Relaxed structures from a DFT study of Rh on Mg's site in MgZnSe2 (P-4m2)

They can include metastable forms and reference structures, such as a clean host or a free molecule. Learned potentials proposed many of the starting structures, and made any amorphous part.

A periodic cell (Mg23RhSe48Zn24, atomic moments summing to 2.5 μB), relaxed in r2SCAN+rVV10 with forces of up to 0.11 eV/Å left:
96
Lattice="0 8.1612 11.6317 8.1612 -12.2419 0 8.1612 12.2419 0" pbc="T T T"
Mg 8.158 -4.082 0.004
Mg 12.24 -4.074 -0.001
Mg 4.049 0.003 0.004
Mg 12.274 0.005 0.009
Rh 16.315 0.007 0.003
Mg 4.08 4.082 0
Mg 8.162 4.092 0.003
Mg 12.245 4.082 0.001
Se 8.162 -10.251 1.505
Se 8.161 -6.138 1.519
Se 4.075 -2.036 1.525
Se 8.162 -2.038 1.529
Se 12.249 -2.035 1.527
Se 4.077 2.042 1.526
Se 8.163 2.046 1.528
Se 12.248 2.044 1.528
Se 4.081 6.125 1.523
Se 8.161 6.146 1.52
Se 12.243 6.125 1.523
Se 8.161 10.261 1.498
Zn 6.122 -6.12 2.903
Zn 10.201 -6.121 2.902
Zn 6.117 -2.039 2.906
Zn 10.206 -2.04 2.907
Zn 2.034 2.032 2.895
Zn 6.118 2.042 2.907
Zn 10.206 2.044 2.909
Zn 14.292 2.034 2.902
Zn 6.121 6.125 2.903
Zn 10.202 6.128 2.901
Zn 6.132 10.214 2.896
Zn 10.193 10.215 2.893
Se 6.123 -4.08 4.287
Se 10.199 -4.081 4.288
Se 2.039 -0.001 4.285
Se 6.12 0.001 4.29
Se 10.202 0.001 4.29
Se 14.284 0.002 4.288
Se 2.033 4.078 4.279
Se 6.119 4.087 4.289
Se 10.201 4.089 4.289
Se 14.29 4.08 4.283
Se 6.124 8.168 4.282
Se 10.196 8.171 4.279
Mg 8.16 -4.078 5.819
Mg 4.079 -0.001 5.818
Mg 8.161 0.003 5.818
Mg 12.242 -0.003 5.818
Mg 0.001 4.083 5.817
Mg 4.072 4.088 5.815
Mg 8.159 4.09 5.819
Mg 12.246 4.089 5.814
Mg 4.081 8.166 5.813
Mg 8.16 8.169 5.814
Mg 12.239 8.168 5.811
Mg 8.162 12.241 5.817
Se 8.161 -6.119 7.346
Se 8.162 -2.038 7.346
Se 4.08 2.045 7.34
Se 8.161 2.046 7.342
Se 12.243 2.044 7.337
Se 4.074 6.13 7.349
Se 8.162 6.132 7.346
Se 12.245 6.132 7.346
Se 8.161 14.283 7.342
Se 4.075 10.198 7.354
Se 8.165 10.203 7.35
Se 12.248 10.199 7.352
Zn 6.132 -2.048 8.735
Zn 10.192 -2.049 8.739
Zn 6.12 2.041 8.722
Zn 10.203 2.042 8.721
Zn 2.03 6.131 8.736
Zn 6.119 6.124 8.726
Zn 10.204 6.126 8.729
Zn 14.289 6.131 8.731
Zn 6.121 10.2 8.729
Zn 10.206 10.202 8.732
Zn 6.12 14.286 8.722
Zn 10.202 14.286 8.723
Se 6.122 -0.001 10.103
Se 10.203 0 10.103
Se 2.037 4.086 10.105
Se 6.119 4.081 10.106
Se 10.199 4.081 10.106
Se 14.28 4.088 10.103
Se 1.98 8.161 10.135
Se 6.105 8.161 10.113
Se 10.219 8.164 10.116
Se 14.337 8.163 10.13
Se 6.122 12.246 10.105
Se 10.204 12.247 10.107
Mg 8.162 -0.028 11.623
Mg 4.076 4.086 11.63
Mg 8.161 8.165 11.63
Mg 8.158 16.357 11.622

A periodic cell (Mg23RhSe48Zn24, charge +2, atomic moments summing to 0.8 μB), relaxed in r2SCAN+rVV10:
96
Lattice="0 8.1612 11.6317 8.1612 -12.2419 0 8.1612 12.2419 0" pbc="T T T"
Mg 8.159 -4.109 0.009
Rh 0.02 0.004 0.007
Mg 4.024 0.002 0.012
Mg 8.161 0.011 -0.001
Mg 12.301 0.007 0.022
Mg 4.094 4.093 0.001
Mg 8.163 4.13 0.008
Mg 12.234 4.097 0.001
Se 8.141 -10.386 1.54
Se 8.162 -6.19 1.513
Se 4.072 -2.035 1.51
Se 8.161 -2.047 1.507
Se 12.248 -2.036 1.512
Se 4.076 2.04 1.511
Se 12.248 2.048 1.516
Se 8.162 2.071 1.515
Se 4.083 6.125 1.523
Se 12.24 6.127 1.527
Se 8.161 6.209 1.517
Se 8.144 10.389 1.53
Zn 6.12 -6.118 2.884
Zn 10.204 -6.121 2.884
Zn 6.134 -2.026 2.892
Zn 10.187 -2.026 2.893
Zn 6.134 2.055 2.902
Zn 10.19 2.057 2.903
Zn 6.12 6.134 2.893
Zn 10.201 6.132 2.893
Zn 2.126 1.989 2.955
Zn 14.187 1.997 2.976
Zn 6.03 10.247 2.964
Zn 10.284 10.249 2.955
Se 6.109 -4.077 4.258
Se 10.215 -4.08 4.257
Se 6.109 0.008 4.276
Se 10.214 0.009 4.274
Se 2.028 4.058 4.252
Se 6.118 4.102 4.28
Se 10.206 4.102 4.285
Se 14.29 4.069 4.262
Se 6.139 8.185 4.272
Se 10.177 8.193 4.266
Se 2.048 -0.007 4.353
Se 14.268 -0.004 4.359
Mg 8.162 -4.068 5.751
Mg 8.163 0.05 5.773
Mg 4.076 4.079 5.808
Mg 8.159 4.098 5.816
Mg 12.244 4.083 5.816
Mg 4.077 8.173 5.797
Mg 8.157 8.172 5.834
Mg 12.244 8.175 5.793
Mg 8.161 16.274 5.785
Mg 4.127 0.001 5.866
Mg 12.195 -0.001 5.863
Mg 8.157 12.231 5.88
Se 8.162 -6.124 7.272
Se 8.165 -2.024 7.285
Se 8.162 2.049 7.341
Se 4.071 6.141 7.349
Se 4.084 2.056 7.358
Se 12.24 2.054 7.357
Se 8.162 6.133 7.356
Se 12.258 6.15 7.358
Se 4.066 10.176 7.381
Se 8.164 10.188 7.382
Se 12.266 10.171 7.388
Se 8.163 14.292 7.359
Zn 2.005 6.027 8.643
Zn 6.177 -1.944 8.676
Zn 10.16 -1.947 8.672
Zn 6.132 2.064 8.724
Zn 10.193 2.061 8.72
Zn 14.326 6.032 8.654
Zn 6.124 6.123 8.741
Zn 10.197 6.126 8.743
Zn 6.119 14.272 8.724
Zn 10.204 14.275 8.728
Zn 6.122 10.201 8.758
Zn 10.203 10.202 8.762
Se 6.124 0.005 10.117
Se 10.206 0.002 10.115
Se 2.042 4.094 10.11
Se 6.125 4.085 10.112
Se 10.193 4.083 10.11
Se 14.273 4.093 10.109
Se 1.849 8.155 10.085
Se 6.072 8.159 10.128
Se 10.255 8.159 10.133
Se 14.497 8.163 10.118
Se 6.126 12.251 10.113
Se 10.203 12.251 10.115
Mg 8.165 -0.058 11.61
Mg 4.091 4.074 11.629
Mg 12.222 4.075 11.629
Mg 8.157 16.391 11.597

A periodic cell (Mg11RhSe24Zn12, charge +3), relaxed in HSE06:
48
Lattice="-4.0806 -8.1612 -5.8158 4.0806 -8.1612 5.8158 -8.1612 4.0806 5.8158" pbc="T T T"
Zn -6.258 -6.179 -2.845
Se -2.102 -4.154 -1.55
Se -6.153 -4.121 -1.556
Se -2.081 -12.184 -1.524
Se -6.087 -8.187 -1.521
Se -2.045 -8.173 -1.486
Mg -4.118 -12.194 0.012
Mg -4.13 -4.144 0.002
Rh -0.002 -0.01 0.013
Mg -4.082 -8.197 0.06
Mg -8.122 -4.104 0.067
Se -0.009 -14.445 1.398
Se -0.005 -1.893 1.395
Se -8.117 -6.159 1.509
Se -4.058 -6.147 1.532
Se -4.108 -2.074 1.475
Se -8.135 -2.029 1.484
Se -4.09 -10.23 1.606
Se 0.014 -10.218 1.57
Se 0.043 -6.108 1.559
Zn -6.149 -10.032 2.883
Zn -10.053 -6.062 2.94
Zn -6.076 -6.1 2.916
Zn -2.033 -6.118 2.901
Zn -10.068 -2.122 2.928
Zn -6.119 -2.08 2.904
Zn -2.186 -2.015 2.93
Zn -2.032 -10.194 2.951
Se -2 -4.052 4.236
Se -6.078 -8.119 4.34
Se -1.938 -8.143 4.29
Se -6.122 -4.084 4.298
Se -6.103 -0.044 4.309
Se -6.313 -12.243 4.415
Se 2.224 -8.16 4.41
Mg -8.156 -8.095 5.741
Mg -8.18 -0.078 5.721
Mg -3.996 -8.147 5.794
Mg -8.128 -4.085 5.836
Mg -4.053 -4.067 5.751
Mg -4.058 -0.026 5.81
Mg -0.01 -8.137 5.921
Se -4.069 -6.091 7.313
Se -4.053 -2.067 7.337
Se -0.059 -6.062 7.369
Zn -6.069 -6.279 8.647
Zn -2.107 -6.262 8.704
Zn -6.058 -1.888 8.661

A periodic cell (Mg11RhSe24Zn12, charge +2, net moment 1 μB), relaxed in HSE06:
48
Lattice="-4.0806 -8.1612 -5.8158 4.0806 -8.1612 5.8158 -8.1612 4.0806 5.8158" pbc="T T T"
Zn -6.213 -6.17 -2.839
Se -2.054 -12.221 -1.52
Se -6.117 -8.175 -1.482
Se -6.187 -4.111 -1.522
Se -2.094 -4.117 -1.529
Se -2.037 -8.171 -1.446
Mg -4.096 -12.217 0.007
Mg -8.235 -4.099 0.023
Mg -4.14 -4.12 0.01
Mg -4.091 -8.19 0.067
Se 0 -14.474 1.517
Se 0.012 -10.252 1.545
Se -8.162 -6.133 1.514
Se -4.073 -6.135 1.541
Se 0.035 -6.08 1.531
Se -4.094 -2.05 1.49
Se -8.17 -2.041 1.487
Se -0.001 -1.848 1.493
Se -4.087 -10.237 1.589
Zn -2.026 -10.212 2.94
Zn -6.17 -10.103 2.862
Zn -6.113 -6.115 2.91
Zn -2.025 -6.119 2.895
Zn -6.135 -2.065 2.887
Zn -2.142 -2 2.939
Zn -10.106 -6.067 2.966
Zn -10.103 -2.105 2.965
Se -1.998 -4.057 4.244
Se -6.343 -12.261 4.294
Se -6.103 -8.156 4.309
Se -1.924 -8.155 4.281
Se 2.251 -8.178 4.286
Se -6.132 -4.081 4.282
Se -6.143 -0.018 4.281
Mg -4.063 -4.074 5.737
Mg -8.149 -8.2 5.787
Mg -4.009 -8.184 5.756
Rh 4.074 -8.157 5.815
Mg -8.184 0.03 5.769
Mg -4.109 0.008 5.8
Mg 0.079 -8.153 5.852
Mg -8.121 -4.088 5.852
Se -4.077 -6.126 7.253
Se -0.018 -6.098 7.345
Se -4.072 -2.05 7.285
Zn -6.066 -6.246 8.64
Zn -2.1 -6.232 8.649
Zn -6.064 -1.94 8.657

A periodic cell (Mg11RhSe24Zn12, charge +1, net moment 2 μB), relaxed in HSE06 with forces of up to 0.18 eV/Å left:
48
Lattice="-4.0806 -8.1612 -5.8158 4.0806 -8.1612 5.8158 -8.1612 4.0806 5.8158" pbc="T T T"
Zn -2.044 -6.155 -2.906
Zn -6.205 -6.129 -2.855
Se -2.076 -4.076 -1.552
Se -2.043 -12.207 -1.517
Se -6.117 -8.164 -1.506
Se -2.041 -8.149 -1.478
Se -6.174 -4.084 -1.504
Rh -0.004 -16.306 -0.002
Mg -0.003 -12.271 0.004
Mg -4.089 -12.22 0.001
Mg -4.091 -8.187 0.044
Mg -8.226 -4.11 0.024
Mg -4.107 -4.098 -0.001
Se -0.086 -14.415 1.507
Se 0.012 -10.214 1.545
Se -8.135 -6.146 1.522
Se -4.07 -6.129 1.528
Se 0.017 -6.059 1.502
Se -8.188 -2.053 1.507
Se -4.066 -2.037 1.491
Se 0.096 -1.888 1.468
Se -4.106 -10.229 1.58
Zn -6.176 -10.221 2.93
Zn -2.038 -10.197 2.929
Zn -6.101 -6.15 2.92
Zn -10.115 -6.076 2.949
Zn -2.023 -6.107 2.896
Zn -6.124 -2.079 2.88
Zn -2.035 -1.983 2.872
Se -2.001 -4.035 4.24
Se -6.267 -12.351 4.327
Se -6.123 -8.198 4.316
Se -1.98 -8.144 4.293
Se 2.175 -8.078 4.303
Se -6.121 -4.099 4.284
Se -6.124 -0.04 4.271
Mg -4.049 -8.183 5.789
Mg 0.062 -8.143 5.821
Mg -8.136 -4.068 5.835
Mg -4.054 -4.072 5.759
Mg -4.093 -0.012 5.804
Mg -8.171 0.052 5.757
Se -4.087 -6.121 7.282
Se -0.025 -6.105 7.334
Se -4.075 -2.054 7.313
Zn -2.08 -6.213 8.669
Zn -6.078 -6.115 8.705
Zn -6.101 -1.951 8.676

A periodic cell (Mg11RhSe24Zn12, net moment 3 μB), relaxed in HSE06 with forces of up to 0.10 eV/Å left:
48
Lattice="-4.0806 -8.1612 -5.8158 4.0806 -8.1612 5.8158 -8.1612 4.0806 5.8158" pbc="T T T"
Zn -6.117 -6.126 -2.916
Zn -2.051 -6.129 -2.923
Se -2.041 -12.239 -1.531
Se -6.122 -8.162 -1.524
Se -2.039 -8.162 -1.526
Se -6.135 -4.087 -1.519
Se -2.048 -4.084 -1.534
Mg -4.076 -12.241 -0.003
Mg -4.08 -8.168 -0.001
Mg 0.001 -8.161 0
Mg -8.187 -4.085 0.002
Mg -4.085 -4.083 -0.006
Se -0.006 -14.321 1.491
Se -4.083 -10.205 1.528
Se 0.006 -10.214 1.514
Se -8.163 -6.124 1.518
Se -4.076 -6.124 1.518
Se 0.013 -6.109 1.511
Se -8.165 -2.042 1.516
Se -4.08 -2.043 1.517
Se -0.001 -1.997 1.488
Zn -6.13 -10.209 2.914
Zn -2.033 -10.204 2.908
Zn -10.209 -6.112 2.895
Zn -6.118 -6.123 2.904
Zn -2.028 -6.121 2.901
Zn -6.123 -2.041 2.903
Zn -2.033 -2.032 2.894
Se -6.17 -12.244 4.317
Se -6.114 -8.164 4.292
Se -2.021 -8.16 4.297
Se 2.084 -8.16 4.312
Se -6.122 -4.081 4.293
Se -2.035 -4.076 4.287
Se -6.126 0.001 4.29
Mg -8.159 -8.179 5.8
Mg -4.07 -8.163 5.81
Mg 0.027 -8.157 5.824
Rh 4.076 -8.16 5.814
Mg -4.076 -4.081 5.809
Mg -8.169 0.019 5.801
Mg -4.086 -0.001 5.81
Se -4.08 -6.122 7.329
Se -0.006 -6.116 7.34
Se -4.078 -2.041 7.329
Zn -6.113 -6.116 8.723
Zn -2.052 -6.114 8.728
Zn -6.109 -2.044 8.725

A periodic cell (Mg11RhSe24Zn12, charge -1, net moment 2 μB), relaxed in HSE06:
48
Lattice="-4.0806 -8.1612 -5.8158 4.0806 -8.1612 5.8158 -8.1612 4.0806 5.8158" pbc="T T T"
Zn -2.088 -10.204 -2.918
Zn -6.056 -6.107 -2.895
Zn -2.008 -6.11 -2.835
Se -2.03 -12.284 -1.553
Se -6.115 -8.161 -1.505
Se -2.025 -8.18 -1.487
Se -6.164 -4.071 -1.473
Se -2.029 -4.045 -1.497
Mg -4.045 -12.27 -0.001
Mg -8.164 -8.151 0.001
Mg -4.076 -8.175 0.015
Mg -8.269 -4.076 0
Mg -4.086 -4.064 0.004
Mg 0.008 -3.947 0.016
Se -0.036 -10.267 1.447
Se -4.086 -10.226 1.524
Se -8.17 -6.117 1.532
Se -4.079 -6.118 1.524
Se -0.013 -6.071 1.455
Se -8.149 -2.044 1.542
Se -4.051 -2.026 1.531
Se 0.025 -1.892 1.478
Se 0.08 -14.296 1.614
Zn -6.131 -10.281 2.937
Zn -2.028 -10.224 2.904
Zn -6.128 -6.136 2.912
Zn -2.015 -6.124 2.896
Zn -6.098 -2.024 2.908
Zn -1.958 -2.026 2.879
Se 1.989 -8.229 4.144
Se -6.115 -8.189 4.285
Se -2.018 -8.17 4.287
Se -6.108 -4.083 4.293
Se -2.011 -4.08 4.288
Se -6.121 0.02 4.292
Se -6.258 -12.25 4.361
Mg -8.161 -8.285 5.805
Mg -4.066 -8.19 5.798
Mg 0.074 -8.163 5.788
Rh 3.859 -7.999 5.791
Mg -8.146 -4.089 5.829
Mg -4.056 -4.087 5.803
Se -4.056 -6.143 7.3
Se -4.071 -2.044 7.315
Se 0.035 -6.137 7.35
Zn -6.141 -6.168 8.631
Zn -2.031 -6.06 8.747
Zn -6.139 -2.084 8.679

A periodic cell (Mg11RhSe24Zn12, charge -2, net moment 1 μB), relaxed in HSE06:
48
Lattice="-4.0806 -8.1612 -5.8158 4.0806 -8.1612 5.8158 -8.1612 4.0806 5.8158" pbc="T T T"
Zn -2.154 -6.123 -2.909
Zn -6.108 -5.997 -2.875
Se -1.989 -12.279 -1.453
Se -6.14 -8.065 -1.522
Se -2.008 -8.143 -1.458
Se -2.083 -4.049 -1.509
Se -6.209 -4.003 -1.439
Mg -4.102 -8.195 -0.009
Mg -8.349 -4.094 -0.006
Mg -4.114 -4.06 0.031
Mg -0.024 -3.994 0.012
Mg 0.03 -12.396 0.068
Mg 0.024 -8.176 0.058
Rh -0.49 -0.3 0.21
Se -0.061 -14.454 1.52
Se -0.03 -10.268 1.513
Se -4.111 -10.231 1.529
Se -8.077 -6.131 1.527
Se -4.035 -6.14 1.517
Se -0.028 -6.088 1.484
Se -4.168 -2.02 1.519
Se -8.226 -2.064 1.555
Se 0.232 -2.16 1.673
Zn -1.927 -1.034 2.079
Zn -2.066 -10.171 2.922
Zn 2.008 -10.135 2.938
Zn -6.051 -6.146 2.919
Zn -6.168 -2.049 2.932
Zn -6.147 -10.323 2.984
Zn -10.046 -6.131 3.016
Zn -2.01 -6.053 3.003
Se 1.974 -8.062 4.204
Se -2.035 -4.003 4.248
Se -6.113 -8.201 4.313
Se -2.041 -8.15 4.325
Se -6.109 -4.106 4.327
Se -6.155 0.01 4.284
Se -6.398 -12.261 4.442
Mg -4.075 -8.183 5.846
Mg 0.075 -8.133 5.83
Mg -3.991 -4.114 5.786
Mg -0.057 -4.115 5.773
Mg -4.102 -0.002 5.788
Se -4.059 -2.043 7.303
Se -4.112 -6.133 7.353
Se -0.028 -6.098 7.388
Zn -6.124 -1.984 8.656
Zn -2.075 -6.022 8.784

A periodic cell (Mg11RhSe24Zn12, charge -3), relaxed in HSE06 with forces of up to 0.16 eV/Å left:
48
Lattice="-4.0806 -8.1612 -5.8158 4.0806 -8.1612 5.8158 -8.1612 4.0806 5.8158" pbc="T T T"
Zn -2.21 -6.143 -2.926
Zn -6.071 -6.015 -2.924
Se -2.174 -4.084 -1.562
Se -6.184 -8.062 -1.532
Se -6.235 -4.019 -1.469
Se -1.933 -12.283 -1.415
Se -1.974 -8.086 -1.379
Mg -0.162 -3.259 -0.218
Mg -4.134 -8.203 -0.027
Mg -8.361 -4.116 -0.012
Mg -4.151 -4.07 0.036
Mg 0.059 -12.416 0.13
Rh -0.471 -0.62 0.14
Mg 0.036 -8.039 0.159
Se 0.002 -5.86 1.407
Se -0.055 -14.538 1.462
Se -4.135 -10.243 1.535
Se -0.046 -10.232 1.474
Se -4.02 -6.155 1.527
Se -8.042 -6.132 1.547
Se -8.261 -2.08 1.546
Se -4.248 -2.049 1.549
Se 0.267 -2.163 1.946
Zn -1.942 -1.084 2.037
Zn -2.064 -10.17 2.906
Zn 1.983 -10.156 2.93
Zn -6.021 -6.16 2.948
Zn 1.974 -6.066 2.856
Zn -1.911 -6.046 2.941
Zn -6.181 -10.377 3.011
Zn -6.234 -2.061 2.967
Zn -9.943 -6.075 3.113
Se 2.075 -8.109 4.183
Se -6.098 -8.233 4.33
Se -1.977 -8.15 4.308
Se -2.051 -4.042 4.277
Se -6.207 0.012 4.311
Se -6.423 -12.354 4.446
Se -6.133 -4.121 4.368
Mg -0.035 -4.113 5.75
Mg -4.024 -8.204 5.821
Mg 0.184 -8.21 5.811
Mg -4.004 -4.131 5.814
Mg -4.138 -0.006 5.8
Se -4.109 -6.173 7.344
Se 0.002 -6.128 7.335
Se -4.076 -2.05 7.32
Zn -2.031 -6.082 8.745

A periodic cell (Mg11RhSe24Zn12, charge +3), relaxed in DD-RSH-CAM:
48
Lattice="-4.0806 -8.1612 -5.8158 4.0806 -8.1612 5.8158 -8.1612 4.0806 5.8158" pbc="T T T"
Zn -6.26 -6.181 -2.842
Se -2.083 -12.186 -1.508
Se -6.085 -8.188 -1.502
Se -2.045 -8.174 -1.466
Se -2.104 -4.153 -1.536
Se -6.155 -4.12 -1.541
Mg -4.12 -12.192 0.013
Mg -4.132 -4.146 0.002
Rh -0.001 -0.01 0.014
Mg -4.081 -8.198 0.062
Mg -8.114 -4.104 0.074
Se -0.009 -14.447 1.375
Se -0.006 -1.892 1.371
Se -8.12 -6.161 1.495
Se -4.06 -6.147 1.518
Se 0.042 -6.107 1.543
Se -4.107 -2.076 1.459
Se -8.135 -2.026 1.469
Se -4.09 -10.23 1.592
Se 0.014 -10.219 1.555
Zn -6.151 -10.029 2.88
Zn -10.052 -6.061 2.944
Zn -6.077 -6.1 2.916
Zn -2.034 -6.117 2.9
Zn -10.064 -2.124 2.932
Zn -6.119 -2.08 2.904
Zn -2.191 -2.014 2.934
Zn -2.032 -10.194 2.951
Se -1.999 -4.053 4.25
Se -1.935 -8.143 4.304
Se -6.123 -4.083 4.313
Se -6.101 -0.043 4.322
Se -6.314 -12.242 4.438
Se 2.227 -8.161 4.435
Se -6.077 -8.12 4.355
Mg -8.157 -8.086 5.734
Mg -4.053 -4.068 5.748
Mg -8.181 -0.088 5.713
Mg -3.993 -8.144 5.792
Mg -8.128 -4.085 5.838
Mg -4.056 -0.028 5.81
Mg -0.017 -8.136 5.928
Se -4.068 -6.09 7.294
Se -4.053 -2.069 7.318
Se -0.057 -6.06 7.355
Zn -6.067 -6.281 8.645
Zn -2.108 -6.263 8.7
Zn -6.056 -1.885 8.658

A periodic cell (Mg11RhSe24Zn12, charge +2, net moment 1 μB), relaxed in DD-RSH-CAM:
48
Lattice="-4.0806 -8.1612 -5.8158 4.0806 -8.1612 5.8158 -8.1612 4.0806 5.8158" pbc="T T T"
Zn -6.214 -6.169 -2.834
Se -2.054 -12.225 -1.504
Se -6.117 -8.174 -1.463
Se -6.191 -4.109 -1.506
Se -2.095 -4.113 -1.512
Se -2.035 -8.171 -1.426
Mg -4.096 -12.217 0.007
Mg -8.234 -4.098 0.026
Mg -4.143 -4.12 0.01
Mg -4.09 -8.189 0.068
Se 0.003 -14.475 1.513
Se 0.011 -10.254 1.529
Se -8.166 -6.133 1.5
Se -4.075 -6.135 1.528
Se 0.034 -6.077 1.515
Se -4.092 -2.05 1.475
Se -8.172 -2.039 1.473
Se 0.001 -1.844 1.48
Se -4.087 -10.236 1.574
Zn -2.026 -10.212 2.939
Zn -6.172 -10.103 2.859
Zn -6.115 -6.115 2.91
Zn -2.026 -6.118 2.895
Zn -6.135 -2.064 2.886
Zn -2.144 -1.998 2.943
Zn -10.104 -6.067 2.972
Zn -10.099 -2.105 2.973
Se -6.345 -12.265 4.305
Se -6.104 -8.159 4.323
Se -1.921 -8.156 4.294
Se 2.253 -8.182 4.293
Se -6.133 -4.08 4.295
Se -1.998 -4.057 4.258
Se -6.143 -0.015 4.294
Mg -4.063 -4.075 5.735
Mg -8.149 -8.201 5.788
Mg -4.007 -8.185 5.752
Rh 4.073 -8.152 5.814
Mg -8.184 0.029 5.767
Mg -4.109 0.008 5.8
Mg 0.079 -8.153 5.851
Mg -8.12 -4.088 5.855
Se -4.076 -6.128 7.232
Se -0.013 -6.099 7.329
Se -4.073 -2.05 7.266
Zn -6.064 -6.249 8.635
Zn -2.099 -6.234 8.642
Zn -6.064 -1.939 8.654

A periodic cell (Mg11RhSe24Zn12, charge +1, net moment 2 μB), relaxed in DD-RSH-CAM:
48
Lattice="-4.0806 -8.1612 -5.8158 4.0806 -8.1612 5.8158 -8.1612 4.0806 5.8158" pbc="T T T"
Zn -2.04 -6.153 -2.899
Zn -6.212 -6.125 -2.847
Se -2.043 -12.211 -1.498
Se -6.116 -8.164 -1.488
Se -2.04 -8.148 -1.459
Se -6.171 -4.079 -1.488
Se -2.076 -4.072 -1.535
Rh -0.004 -16.306 -0.004
Mg -0.004 -12.265 0.005
Mg -4.09 -12.219 0.002
Mg -4.091 -8.186 0.045
Mg -8.215 -4.11 0.026
Mg -4.107 -4.098 0
Se -0.088 -14.395 1.512
Se 0.01 -10.212 1.528
Se -8.134 -6.148 1.507
Se -4.071 -6.128 1.514
Se 0.011 -6.06 1.484
Se -8.188 -2.053 1.492
Se -4.066 -2.035 1.475
Se 0.1 -1.908 1.469
Se -4.104 -10.228 1.563
Zn -6.174 -10.219 2.925
Zn -2.038 -10.197 2.928
Zn -6.101 -6.15 2.921
Zn -2.025 -6.107 2.896
Zn -6.124 -2.08 2.879
Zn -2.04 -1.983 2.878
Zn -10.108 -6.079 2.957
Se -6.24 -12.356 4.328
Se -6.124 -8.199 4.331
Se -1.985 -8.145 4.306
Se 2.148 -8.076 4.301
Se -6.121 -4.099 4.299
Se -2.002 -4.037 4.256
Se -6.123 -0.04 4.284
Mg -4.05 -8.183 5.788
Mg 0.052 -8.142 5.819
Mg -8.135 -4.068 5.835
Mg -4.054 -4.072 5.758
Mg -8.169 0.044 5.754
Mg -4.092 -0.013 5.804
Se -4.087 -6.121 7.264
Se -0.021 -6.106 7.315
Se -4.076 -2.054 7.296
Zn -2.077 -6.219 8.66
Zn -6.08 -6.116 8.699
Zn -6.106 -1.947 8.669

A periodic cell (Mg11RhSe24Zn12, net moment 3 μB), relaxed in DD-RSH-CAM:
48
Lattice="-4.0806 -8.1612 -5.8158 4.0806 -8.1612 5.8158 -8.1612 4.0806 5.8158" pbc="T T T"
Zn -6.123 -6.123 -2.908
Se -2.04 -12.241 -1.513
Se -6.122 -8.163 -1.508
Se -2.039 -8.162 -1.51
Se -6.128 -4.083 -1.503
Se -2.047 -4.082 -1.515
Mg -4.077 -12.241 -0.002
Mg -4.08 -8.166 -0.001
Mg -8.173 -4.085 0.003
Mg -4.083 -4.083 -0.003
Se -0.006 -14.287 1.498
Se -4.079 -10.203 1.509
Se 0.002 -10.208 1.498
Se -8.161 -6.124 1.504
Se -4.076 -6.124 1.503
Se 0.008 -6.115 1.496
Se -8.164 -2.041 1.502
Se -4.081 -2.043 1.503
Se -0.002 -2.031 1.494
Zn -6.125 -10.202 2.907
Zn -2.034 -10.203 2.908
Zn -10.203 -6.116 2.902
Zn -6.117 -6.121 2.904
Zn -2.03 -6.121 2.902
Zn -10.206 -2.045 2.9
Zn -6.123 -2.042 2.903
Zn -2.04 -2.038 2.902
Se -6.134 -12.244 4.311
Se -6.114 -8.162 4.306
Se -2.028 -8.159 4.309
Se 2.048 -8.161 4.306
Se -6.121 -4.081 4.307
Se -2.036 -4.08 4.306
Se -6.126 -0.001 4.304
Mg -8.158 -8.166 5.801
Mg -4.071 -8.164 5.809
Mg 0.013 -8.159 5.822
Rh 4.076 -8.159 5.813
Mg -8.16 -4.081 5.815
Mg -4.077 -4.081 5.809
Mg -8.168 0.006 5.802
Mg -4.087 0 5.81
Se -4.08 -6.123 7.312
Se -0.004 -6.118 7.321
Se -4.078 -2.04 7.312
Zn -6.117 -6.122 8.716
Zn -2.048 -6.12 8.721
Zn -6.113 -2.039 8.718

A periodic cell (Mg11RhSe24Zn12, charge -1, net moment 2 μB), relaxed in DD-RSH-CAM:
48
Lattice="-4.0806 -8.1612 -5.8158 4.0806 -8.1612 5.8158 -8.1612 4.0806 5.8158" pbc="T T T"
Zn -2.08 -10.207 -2.913
Zn -6.062 -6.101 -2.887
Zn -2.001 -6.108 -2.832
Se -2.028 -12.285 -1.533
Se -6.116 -8.161 -1.49
Se -2.025 -8.18 -1.472
Se -6.158 -4.067 -1.456
Se -2.029 -4.047 -1.479
Mg -4.046 -12.27 0
Mg -4.077 -8.172 0.015
Mg -8.165 -8.15 0.001
Mg -8.256 -4.077 0.002
Mg -4.084 -4.064 0.007
Mg 0.01 -3.961 0.017
Se -0.037 -10.256 1.435
Se -0.017 -6.078 1.439
Se -4.081 -10.224 1.505
Se -8.167 -6.118 1.519
Se -4.079 -6.118 1.51
Se -8.145 -2.043 1.528
Se -4.052 -2.027 1.518
Se 0.025 -1.933 1.485
Se 0.077 -14.253 1.619
Zn -6.124 -10.275 2.93
Zn -2.028 -10.225 2.904
Zn -6.127 -6.135 2.912
Zn -2.016 -6.123 2.896
Zn -6.097 -2.025 2.909
Zn -1.964 -2.032 2.886
Se 1.943 -8.229 4.138
Se -6.114 -8.187 4.297
Se -2.029 -8.169 4.295
Se -6.107 -4.083 4.307
Se -2.013 -4.085 4.307
Se -6.12 0.017 4.305
Se -6.216 -12.25 4.353
Mg -8.157 -8.264 5.808
Mg -4.068 -8.192 5.798
Mg 0.049 -8.167 5.785
Rh 3.859 -8.001 5.788
Mg -8.145 -4.089 5.826
Mg -4.058 -4.087 5.804
Se -4.055 -6.145 7.283
Se 0.037 -6.14 7.331
Se -4.07 -2.042 7.3
Zn -6.143 -6.176 8.628
Zn -2.028 -6.066 8.741
Zn -6.145 -2.078 8.672
